With r2SCAN+D3(BJ)-ATM, we obtain for K2ThSnSeS3 in No. 6 (remark: doubtful: it includes the strain energy of another functional's geometry) an energy of mixing from K2ThSnSe4 and K2ThSnS4 in the P2/m structure of 9.421 meV/atom.